V3CrS6 (P-1) was studied in DFT-r2SCAN, where its Cr 3d orbital occupancy per atom equals 4.8, its Cr 3d-band center vs. EF (occupied states) equals -2.90 eV, its V 3d orbital occupancy per atom equals 3.7, its V 3d-band center vs. EF (occupied states) equals -2.27 eV, its S 3p orbital occupancy per atom equals 4.6 and its S 3p-band center vs. EF (occupied states) equals -3.70 eV.
Within DFT-r2SCAN, Pd2Mg9La (I41/amd) is found to have a La 5d orbital occupancy per atom of 2.9, a La 5d-band center vs. EF (occupied states) of -1.22 eV, a La 4f orbital occupancy per atom of 0.1, a La 4f-band center vs. EF (occupied states) of -0.83 eV, a Pd 4d orbital occupancy per atom of 9.7 and a Pd 4d-band center vs. EF (occupied states) of -3.11 eV.
Within DFT-r2SCAN, Mo3ZrCs2O12 (C2/c) is found to have an O 2p orbital occupancy per atom of 4.8 and a band center ε_2p − E_VBM of occupied O states of -1.70 eV.
Within DFT-r2SCAN, In4CuPd (I422) is found to have a Pd 4d orbital occupancy per atom of 9.3, a Pd 4d-band center vs. EF (occupied states) of -3.56 eV, a Cu 3d orbital occupancy per atom of 9.7, a Cu 3d-band center vs. EF (occupied states) of -3.27 eV, an In 5s orbital occupancy per atom of 1.2 and an In 5s-band center vs. EF (occupied states) of -5.10 eV.
Within DFT-r2SCAN, SnMgY (P-62m) is found to have an Y 4d orbital occupancy per atom of 2.3, an Y 4d-band center vs. EF (occupied states) of -2.06 eV, a Sn 5s orbital occupancy per atom of 1.5, a Sn 5s-band center vs. EF (occupied states) of -8.10 eV, a Sn 5p orbital occupancy per atom of 3.7 and a Sn 5p-band center vs. EF (occupied states) of -2.71 eV.
Within DFT-r2SCAN, Ga3Pt4PdBa2 (P-4m2) is found to have a Ba 5p orbital occupancy per atom of 5.9, a Ba 5p-band center vs. EF (occupied states) of -13.16 eV, a Pd 4d orbital occupancy per atom of 9.4, a Pd 4d-band center vs. EF (occupied states) of -2.41 eV, a Pt 5d orbital occupancy per atom of 9.1 and a Pt 5d-band center vs. EF (occupied states) of -3.20 eV.
Within DFT-r2SCAN, InGd2SbO7 (Imma) is found to have an In 5p orbital occupancy per atom of 0.7, a band center ε_5p − E_VBM of occupied In states of -3.23 eV, a Sb 5s orbital occupancy per atom of 0.7, a band center ε_5s − E_VBM of occupied Sb states of -8.12 eV, a Sb 5p orbital occupancy per atom of 1.1 and a band center ε_5p − E_VBM of occupied Sb states of -4.85 eV.
Ga3Hf5S (P63/mcm) was studied in DFT-r2SCAN, where its S 3p orbital occupancy per atom equals 4.4 and its S 3p-band center vs. EF (occupied states) equals -5.98 eV.
NiRh6Ir2 (P-1) was studied in DFT-r2SCAN, where its Ni 3d orbital occupancy per atom equals 8.7, its Ni 3d-band center vs. EF (occupied states) equals -2.16 eV, its Rh 4d orbital occupancy per atom equals 8.2, its Rh 4d-band center vs. EF (occupied states) equals -3.21 eV, its Ir 5d orbital occupancy per atom equals 7.8 and its Ir 5d-band center vs. EF (occupied states) equals -3.75 eV.
Al3PdRu2 (P4/mmm) was studied in DFT-r2SCAN, where its Ru 4d orbital occupancy per atom equals 7.7, its Ru 4d-band center vs. EF (occupied states) equals -2.16 eV, its Pd 4d orbital occupancy per atom equals 9.3, its Pd 4d-band center vs. EF (occupied states) equals -3.84 eV, its Al 3p orbital occupancy per atom equals 2.0 and its Al 3p-band center vs. EF (occupied states) equals -3.91 eV.
Within DFT-r2SCAN, Fe6CoGe (R-3m) is found to have a Fe 3d orbital occupancy per atom of 6.8, a Fe 3d-band center vs. EF (occupied states) of -2.76 eV, a Co 3d orbital occupancy per atom of 7.7, a Co 3d-band center vs. EF (occupied states) of -2.93 eV, a Ge 4s orbital occupancy per atom of 1.5 and a Ge 4s-band center vs. EF (occupied states) of -10.10 eV.
cubic BiRb3 (Fm-3m) was studied in r2SCAN+rVV10, where its Rb 4p orbital occupancy per atom equals 6.0, its band center ε_4p − E_VBM of occupied Rb states equals -12.43 eV, its Bi 6s orbital occupancy per atom equals 1.8, its band center ε_6s − E_VBM of occupied Bi states equals -8.92 eV, its Bi 6p orbital occupancy per atom equals 4.7 and its band center ε_6p − E_VBM of occupied Bi states equals -0.36 eV.
La2ZrRh4Ge3 (P-4m2) was studied in DFT-r2SCAN, where its La 5d orbital occupancy per atom equals 2.1, its La 5d-band center vs. EF (occupied states) equals -2.51 eV, its La 4f orbital occupancy per atom equals 0.2, its La 4f-band center vs. EF (occupied states) equals -1.95 eV, its Zr 4d orbital occupancy per atom equals 2.9 and its Zr 4d-band center vs. EF (occupied states) equals -2.55 eV.
Ga2Ir2CoMnTi2 (P-4m2) was studied in DFT-r2SCAN, where its Ti 3d orbital occupancy per atom equals 2.9, its Ti 3d-band center vs. EF (occupied states) equals -2.61 eV, its Mn 3d orbital occupancy per atom equals 5.6, its Mn 3d-band center vs. EF (occupied states) equals -3.14 eV, its Co 3d orbital occupancy per atom equals 7.8 and its Co 3d-band center vs. EF (occupied states) equals -2.35 eV.
HfSc2As2 (P4/mbm) was studied in DFT-r2SCAN, where its Sc 3d orbital occupancy per atom equals 1.9, its Sc 3d-band center vs. EF (occupied states) equals -2.27 eV, its Hf 5d orbital occupancy per atom equals 3.1, its Hf 5d-band center vs. EF (occupied states) equals -2.17 eV, its As 4s orbital occupancy per atom equals 1.5 and its As 4s-band center vs. EF (occupied states) equals -11.77 eV.
Within DFT-r2SCAN, La2Cu4Al5 (Fmmm) is found to have a La 5d orbital occupancy per atom of 2.3, a La 5d-band center vs. EF (occupied states) of -2.38 eV, a La 4f orbital occupancy per atom of 0.2, a La 4f-band center vs. EF (occupied states) of -1.82 eV, a Cu 3d orbital occupancy per atom of 9.7 and a Cu 3d-band center vs. EF (occupied states) of -3.69 eV.
Within r2SCAN+rVV10, C20H14Cl2N2 (P-1) is found to have a C 2p orbital occupancy per atom of 2.8, a band center ε_2p − E_VBM of occupied C states of -4.65 eV, a H 1s orbital occupancy per atom of 0.7, a band center ε_1s − E_VBM of occupied H states of -5.51 eV, a N 2p orbital occupancy per atom of 3.4 and a band center ε_2p − E_VBM of occupied N states of -4.22 eV.
C8H10N2O4 (P-1) was studied in r2SCAN+rVV10, where its C 2p orbital occupancy per atom equals 2.6, its band center ε_2p − E_VBM of occupied C states equals -4.97 eV, its H 1s orbital occupancy per atom equals 0.6, its band center ε_1s − E_VBM of occupied H states equals -5.91 eV, its O 2p orbital occupancy per atom equals 4.7 and its band center ε_2p − E_VBM of occupied O states equals -3.06 eV.
Ni6RuPt (P4/mmm) was studied in DFT-r2SCAN, where its Ni 3d orbital occupancy per atom equals 8.7, its Ni 3d-band center vs. EF (occupied states) equals -2.35 eV, its Ru 4d orbital occupancy per atom equals 7.4, its Ru 4d-band center vs. EF (occupied states) equals -3.14 eV, its Pt 5d orbital occupancy per atom equals 9.1 and its Pt 5d-band center vs. EF (occupied states) equals -3.81 eV.
Within DFT-r2SCAN, Co3Rh2Ga8 (Cmmm) is found to have a Co 3d orbital occupancy per atom of 8.0, a Co 3d-band center vs. EF (occupied states) of -1.46 eV, a Rh 4d orbital occupancy per atom of 8.4, a Rh 4d-band center vs. EF (occupied states) of -2.76 eV, a Ga 4s orbital occupancy per atom of 1.0 and a Ga 4s-band center vs. EF (occupied states) of -6.97 eV.
HfSe3O9 (Cc) was studied in DFT-r2SCAN, where its Hf 5d orbital occupancy per atom equals 1.7, its band center ε_5d − E_VBM of occupied Hf states equals -3.80 eV, its Se 4p orbital occupancy per atom equals 1.8, its band center ε_4p − E_VBM of occupied Se states equals -5.10 eV, its O 2p orbital occupancy per atom equals 4.8 and its band center ε_2p − E_VBM of occupied O states equals -2.51 eV.
Within DFT-r2SCAN, SnRuY (Pnma) is found to have a Sn 5p orbital occupancy per atom of 2.7 and a Sn 5p-band center vs. EF (occupied states) of -3.00 eV.
MnSr2TeO6 (I4/m) was studied in r2SCAN+U, where its Mn 3d orbital occupancy per atom equals 5.2, its band center ε_3d − E_VBM of occupied Mn states equals -2.62 eV, its Te 5s orbital occupancy per atom equals 0.7, its band center ε_5s − E_VBM of occupied Te states equals -10.67 eV, its Te 5p orbital occupancy per atom equals 1.2 and its band center ε_5p − E_VBM of occupied Te states equals -6.82 eV.
Sn2CoLa4 (P21/m) was studied in DFT-r2SCAN, where its La 5d orbital occupancy per atom equals 2.1, its La 5d-band center vs. EF (occupied states) equals -1.73 eV, its La 4f orbital occupancy per atom equals 0.2, its La 4f-band center vs. EF (occupied states) equals -1.43 eV, its Co 3d orbital occupancy per atom equals 7.9 and its Co 3d-band center vs. EF (occupied states) equals -1.99 eV.